Task: estimate the ωB97X-D3(BJ) result for gaseous Sn(O2CH)2⁺ (doublet, cation of: bis(formato)tin).
Answer: ZPE 1.309 eV

Q: What does ωB97X-D3(BJ) give for gaseous WO3 (name: tungsten trioxide)?
A: The ZPE is 0.248 eV.

Q: What does ωB97X-D3(BJ) give for gaseous CuCp(PF3) (name: (cyclopentadienyl)(trifluorophosphine)copper)?
A: The ZPE is 2.582 eV.

Q: What does ωB97X-D3(BJ) give for gaseous As(tBu)⁺ (doublet, rearranged, cation of: (tert-butyl)arsenic)?
A: The ZPE is 3.266 eV.